Computed values

Calculations on the dissociation of adsorbed CO2 into adsorbed CO and O on O-precovered Rh(111) (6.0 O atoms per nm²) (1.01 nm² cell) with harmonic transition-state theory on RPBE//rev-vdW-DF2 (remark: the barrier may be too high, as the path starts above the reactants' lowest state) yield a lg(k_rev/s⁻¹) at 300 °C, site-normalised, unit coverages of 0.5 and a log10 γ (reaction probability per gas-phase collision with the surface, no blocking by the layer, 300 °C) of -20.0.
Calculations on a substrate-free Hf0.5Zr0.5O2 film with a thickness of 6 cation layers, cut parallel to the (010) plane of the polar Pca21 crystal (polar axis c, Hf and Zr in alternate planes, with 1 NH3 taken up on each face per 27 Å² cell) with HSE06 on r2SCAN+rVV10 geometries (remark: not checked against measurements; sensitive to the arrangement of H; the k-mesh can miss a band edge) yield a mean ionization potential (IP) of the top and bottom surfaces of 6.16 eV, an electron affinity χ (two-surface average) of 0.79 eV and a calculated electronic band gap (counting any surface states) of 5.38 eV.
With optB88-vdW//rev-vdW-DF2, we obtain for the elementary step CHCHCCH* + * → CHCCHC* + H* on Ru(10-11) (remark: the same calculation in rev-vdW-DF2 missed its lab check) an activation energy (E_a) relative to the adsorbed reactant state of 0.54 eV.
With DD-RSH-CAM, we obtain for Cr on Al's site in AlSb (F-43m) (remark: spin-orbit coupling matters here, and is left out; may be too deep; less sure for a partly filled d or f shell; a charge may not be stable; this method missed its lab check) a (−/2−) double acceptor level above the valence band of 1.57 eV and a (−/2−) double acceptor level below the conduction band of 0.22 eV.
Calculations on CH3COOH + Si(OH)3(OSi(OH)3) → Si(OH)3(OC(O)(CH3)) + Si(OH)4 (aqueous phase) (undissociated molecules at 1 mol/L in pure water, no explicit solvent) with ωB97M-V/SMD//B3LYP-D4 (remark: checked against only a few measurements) yield a free-energy change ΔG from reactants to products at 25 °C of 23.3 kJ/mol and a Δ_rE (electronic) of 28.5 kJ/mol.
Calculations on interstitial N in the subsurface of Ni/Si-terminated NiSi(111) (axes b < a < c, the most weakly bound atom of an adsorbed layer of 5.2 N atoms/nm² (4 per cell), with the others left on the surface, most stable site up to 2.15 Å deep) with rev-vdW-DF2 (remark: the layer reconstructs the surface, and other reconstructions may be lower) yield a z(N) − z(top atoms of clean surface) of -1.37 Å, a minimum N–Si interatomic distance of 1.74 Å, a minimum N–Ni interatomic distance of 1.89 Å, a distance from N to its nearest N neighbor in the adlayer of 2.93 Å and a partial charge on N from Bader analysis of -2.08 e.
Calculations on the reaction N-SiH2(NEt2)* + NH3 → N-SiH2(NH2)* + HNEt2 (co-reactant's ligand exchange; following N-H* + SiH2(NEt2)2 → N-SiH2(NEt2)* + HNEt2; the grafted Si is bonded to one NH of the surface) on β-Si3N4(0001) with 6.0 NH2 and 6.0 NH per nm² (1.50 nm² cell) with transition-state theory on r2SCAN+rVV10 (remark: this method missed its lab check on barriers) yield a log10 of the rate coefficient in s⁻¹ for crossing the barrier out of the adsorbed state at 300 °C of 0.4 and a log10 of the rate coefficient in s⁻¹ for crossing the barrier out of the adsorbed state at 400 °C of 2.1.
Calculations on an O atom (bonded to 1 In and 2 Ga at 1.82 to 2.08 Å) in amorphous In-Ga oxide (In:Ga = 3:1) (defect-free, quenched sample 4) with LAK on r2SCAN geometries (remark: such values missed their lab check; a learned potential made the glass) yield a C_Q(¹⁷O) of 4.74 MHz.
With RPBE//rev-vdW-DF2, we obtain for Cp adsorbed on Al/Ir-terminated IrAl(110) (remark: the same calculation in rev-vdW-DF2 missed its lab check) an energy of formation from CH4(g) and H2(g) of 6.36 eV.
With r2SCAN+rVV10, we obtain for single Pt atom on a pristine 2D GaS sheet, one monolayer thick and freestanding (remark: not checked against measurements) a ΔE‡ for passage through the sheet from the most stable site of 2.62 eV.
Calculations on the aqueous conversion of [In(C2O4)(OH)(H2O)3] (octahedral, singlet, ligand bound by 2 carboxyl O) to [In(C2O4)(OH)(H2O)4] (capped trigonal prismatic, singlet, ligand bound by 2 carboxyl O) (balanced by liquid water; ligand, in any protonation state: oxalate) with ωB97M-V/SMD//B3LYP-D4 with 12 explicit outer waters and a learned potential's vibrations (remark: not checked against measurements; unsure by about 10 kJ/mol; a structure keeps a stray imaginary mode) yield a standard ΔG at 25 °C of 14.0 kJ/mol.
With r2SCAN with semicore states, we obtain for an O atom (bonded to 3 Ga at 1.82 to 2.28 Å) in a-Ga2O3 (defect-free, quenched sample 3) (remark: such values missed their lab check; a learned potential made the glass) a C_Q(¹⁷O) of 4.95 MHz.
Calculations on a surface Mo atom (bonded to 10 Mo, and to Cl and Si of the adsorbate; 0.2 Å above the adsorbate-free surface's top heavy atom; one of 2 alike) beside reacted SiCl4 (split into ClSi (on Mo) and 3 × Cl (on Mo)) on pristine molybdenum (110) substrate (coverage 0.89 per nm²) with PBEsol ΔSCF on r2SCAN+rVV10 geometries (remark: its lab check passed, but had no case like this; other products may be lower) yield a Mo 3d5/2 binding energy (referenced to the Fermi level, calibrated to one measured line) of 227.80 eV and a Mo 3d5/2 chemical shift referenced to the substrate's own Mo 3d5/2 line of -0.10 eV.
Calculations on P42/nmc ZrO2 containing 3.12% uncompensated V_O per O site (stress-free, Zr32O62 cell) with HSE06 (remark: not checked against measurements) yield a calculated electronic band gap (counting any defect levels) of 1.93 eV.
With optB88-vdW//rev-vdW-DF2, we obtain for the reaction Al(N(CH3)2)2(Cp)* → Al(N(CH3)2)2* + (Cp)* on Al-terminated γ-TiAl(110) (remark: this method puts whole depositions too far uphill) a surface reaction energy ΔE, each adsorbate in its own cell of -0.24 eV.
Calculations on H-decorated O vacancy near the interface of amorphous SiO2 on amorphous InGaZnO4 (0.3 Å into the amorphous SiO2 from interface 1) with HISS (remark: one site in one model; a nearby site is lower; a lower state of another sort isn't counted; the passivant doesn't stay bonded at the defect; its depth differs with its charge; not checked against measurements) yield a defect passivation energy, H2 molecule reference, mid-gap Fermi level of amorphous InGaZnO4 (negative = energy released) of -1.48 eV.
With ωB97X-D3(BJ), we obtain for the product complex (PC) for the ligand exchange SnCl2(g) + AlH3(g) → SnHCl(g) + AlH2Cl(g) (singlet) an Al–Cl separation for the bond created by the reaction of 2.10 Å and an Al–Cl Mayer BO (bond made in the reaction) of 1.16.
Calculations on a free-standing (110) film of 10 cation layers cut from zinc blende (F-43m) AlN (indexed on a 4.4 × 4.4 × 4.4 Å cell, 2×2 cell, with 3 H2O taken up on each face per 54 Å² cell) with LDA on r2SCAN+rVV10 geometries (remark: not checked against measurements) yield an excess energy over bulk wurtzite (space group P63mc) and isolated H2O at 0 K of -51.9 meV per cation and an energy of the crystal that it was cut from relative to the bulk wurtzite (P63mc) phase of 45.3 meV per cation.
Calculations on the reaction O-H* + HfCp(NMe2)3 → O-Hf(C5H5)(NMe2)2* + HNMe2 (HfCp(NMe2)3 = (cyclopentadienyl)tris(dimethylamido)hafnium) at a full inhibitor layer of butanoic acid (bound by nPrCOOH + OH* → C4H7O2* + H2O; 3.4 per nm²) on amorphous SiO2 with 4.1 OH per nm² (1.45 nm² cell) with optB88-vdW//r2SCAN+rVV10 (remark: not checked against measurements; one patch of a glass that a learned potential made; the separated products may be too high; the slab has a lower form) yield a net reaction energy with reactants and products at infinite separation of -0.24 eV.
Calculations on a vanadium atom occupying a Si lattice site in 4H-silicon carbide (P6_3mc) (4H polytype, quasi-cubic (k) Si site, charge +1, no free-carrier scattering, 1e20 defects/cm³) with HSE06 (partly with r2SCAN force constants) + T-matrix and Boltzmann transport (remark: the same calculation in r2SCAN missed its lab check on dopants that give free carriers; the defect's scattering is probably a little low; from a small supercell, whose images affect the defect strongly) yield a mean defect-induced phonon scattering rate at 2 THz of 0.18 ns⁻¹, a mean defect-induced phonon scattering rate at 3 THz of 0.97 ns⁻¹, a mean defect-induced phonon scattering rate at 4 THz of 3.6 ns⁻¹, a mean defect-induced phonon scattering rate at 6 THz of 56 ns⁻¹, a mean defect-induced phonon scattering rate at 8 THz of 130 ns⁻¹ and a mean defect-induced phonon scattering rate at 12 THz of 61 ns⁻¹.
With ωB97X-D3(BJ), we obtain for gaseous AlMe2(OSiH3)⁺ (doublet, cation of: dimethyl(siloxo)aluminium) a shortest centre–ligand Al–C bond distance of 1.933 Å, a longest centre–ligand distance r_max(Al–C) of 2.189 Å, a distance between the aluminum and oxygen atoms of 1.632 Å, an angle subtended at Al by two C atoms of 104 deg, a smallest angle subtended at aluminum by its carbon and oxygen neighbours of 110 deg and a maximum C-Al-O angle of 146 deg.
With LAK, we obtain for A15 Mo3Al (Pm-3n) (r2SCAN structure) a Sharvin conductance per unit area through the (001) plane of 0.581 ×10¹⁵ S/m², a Sharvin conductance per unit area through the (110) plane of 0.507 ×10¹⁵ S/m² and a Sharvin conductance per unit area through the (111) plane of 0.519 ×10¹⁵ S/m².
Calculations on the aqueous conversion of [CoF3(OH)(H2O)2]²⁻ (octahedral, quartet) to [CoF3(OH)]²⁻ (tetrahedral, quartet) (balanced by liquid water) with ωB97M-V/SMD//B3LYP-D4 with 12 explicit outer waters and a learned potential's vibrations (remark: not checked against measurements; unsure by about 10 kJ/mol) yield a standard ΔG at 25 °C of 15.0 kJ/mol.
With RPBE, we obtain for interstitial N at the 1/2⟨111⟩ screw dislocation in iron (Im-3m) (Burgers vector 1/2⟨111⟩, line along ⟨111⟩, one defect per 7.4 Å of line) a nearest-neighbor distance of N at the dislocation core of 1.83 Å, a q_Löwdin(N) at the dislocation core of -0.88 e, a core-centre distance of the minimum-energy site of 3.1 Å and an excess Voronoi volume of the lowest-energy site, evaluated in the undecorated dislocation core of 2.6 %.
With RPBE//rev-vdW-DF2, we obtain for the reaction Al(CH3)2Cl2* → Al(CH3)2Cl* + Cl* on Al/Co-terminated CoAl(110) (remark: this method puts whole depositions too far uphill; a bond is so stretched that an adsorbate may be little more than its pieces; a pose with a barely broken bond is lower) a surface reaction energy ΔE, each adsorbate in its own cell of -0.02 eV.
Calculations on the [Si(C4H4O5)(OH)2(H2O)] species in an aqueous medium (trigonal bipyramidal, singlet, ligand bound by 1 alcohol O and 1 carboxyl O, protonated at carboxyl O; ligand, in any protonation state: L-malate) with ωB97M-V/SMD//B3LYP-D4 with 12 explicit outer waters yield a sum of IAO charges on the outer-shell water molecules of 0.13 e.
With r2SCAN+rVV10, we obtain for Mn adatom on free-standing graphene with a 21.8° tilt grain boundary of pentagon-heptagon pairs (where it lands) a net atomic charge of Mn from Bader analysis of 0.67 e and a shortest Mn-C distance of 2.38 Å.
Calculations on the reaction Hf* + en(g) → Hf(en)* (en = ethylenediamine) at a top Hf atom (originally bonded to 4 O and 3 Cl) on Cl-terminated m-HfO2(-111) (9.2 Cl nm⁻²) (1.31 nm² cell) with HSE06-D3(BJ)//r2SCAN+rVV10 (remark: not checked against measurements; includes the strain of a crowded layer; may include a rearrangement of the surface) yield a reaction energy for uptake of the ligand of -2.21 eV.
Calculations on the gas-phase dipolar dissociation e⁻ + HfF4(AsH3) → HfF4⁻ + AsH3⁺ + e⁻ with PBE0-D3(BJ)//ωB97X-D3(BJ) (remark: not checked against measurements) yield a thermodynamic threshold energy at 0 K of 9.60 eV.
With transition-state theory on r2SCAN+rVV10, we obtain for the reaction Si-C + HF → Si-F + H-C of one molecule with one Si-C bond in a-SiBCN (8 at.% H, Si28B24N54C8H10 supercell) (at one 1.82 Å bond picked for a low transition state, with the attacked Si bonded to 3 N and 1 C, and the leaving C to 1 B and 2 Si at angles of 106° and 133° to the bond) (remark: not checked against measurements; the glass is a bond-switching model; other bonds change too; the attacked bond doesn't fully break; no tunnelling or back reaction) a decadic logarithm of the kinetic prefactor in s⁻¹ with the zero-point vibrational term at 25 °C of 13.1, a decadic logarithm of the kinetic prefactor in s⁻¹ with the zero-point vibrational term at 400 °C of 12.7 and a decadic logarithm of the kinetic prefactor in s⁻¹ with the zero-point vibrational term at 900 °C of 12.5.
Calculations on the gas-phase reaction BCl2(OtBu) → BCl(OtBu) + Cl with CCSD(T)//PBE0-D3(BJ) (remark: not checked against measurements) yield a BDE at 298 K of 487.6 kJ/mol.
Calculations on an O atom (bonded to 1 Ga and 2 Zn; 3.49 Å from the defect) at an O vacancy (charge 0; the missing O was bonded to 1 Ga and 2 Zn; nearest metals Ga at 1.4 Å, Zn at 1.8 Å, Ga at 2.9 Å, Zn at 3.1 Å and Ga at 3.8 Å) in amorphous InGaZnO4 with a low mass density of 5.53 g cm⁻³ with r²SCAN (remark: not checked against measurements; a learned potential made the glass; with the core hole its sign may differ) yield an initial-state O 1s binding energy relative to the average for oxygen in the defect-free film of 0.07 eV and a defect-induced initial-state shift in the O 1s binding energy of the same atom of 0.08 eV.